| Compound | Symmetry | System | Theory | Remark | Result |
|---|---|---|---|---|---|
| amorphous In-Zn oxide (In:Zn = 1:3) | - | 14 O atoms (those within 4 Å of the defect) at an O vacancy (charge 0; the missing O was bonded to 1 In and 3 Zn; nearest metals Zn at 1.7 Å, Zn at 1.9 Å, In at 2.2 Å, Zn at 2.4 Å and Zn at 3.1 Å) | DFT-r2SCAN | not checked against measurements; a learned potential made the glass; it may ionize in a larger cell | average initial-state O 1s BE shift vs. the same atoms in the defect-free cell 0.02 eV |
| N_O in a-InGaZnO4 | - | fourfold O site in the pristine host with Ga at 1.83 Å and In at 2.11, 2.18 and 2.27 Å, EF = EC, ½N2 and ½O2 as references | DFT-r2SCAN | a learned potential made the glass; not checked against measurements, and a related check on crystals missed; one site in one model | formation energy of the defect in the +1 charge state 5.59 eV; formation energy of the defect in the -1 charge state 4.16 eV |
| amorphous WO3 with an OH density of 4.1 nm⁻², as a model of native W oxide | - | reaction O-H* + RuCp2 → O-Ru(C5H5)* + CpH (RuCp2 = bis(cyclopentadienyl)ruthenium), 1.46 nm² of surface per supercell | optB88-vdW//r2SCAN+rVV10 | not checked against measurements; one patch of a glass that a learned potential made; other bonds change too | reaction energy between isolated reactants and isolated products 0.03 eV; reaction energy for desorption of the gaseous product 0.36 eV |
| cubic tantalum | #229 | bound vacancy–oxygen pair, vacancies in thermal equilibrium, O2 partial pressure of 1 bar, neglecting compound formation | RPBE on rescaled r2SCAN geometries | not checked against measurements; beyond the dilute limit, so only a formal value | log10 of the equilibrium concentration of dissolved O in atoms per host atom at 100 °C 13.6; log10 of the equilibrium concentration of dissolved O in atoms per host atom at 400 °C 5.8; log10 of the equilibrium concentration of dissolved O in atoms per host atom at 800 °C 2.3 |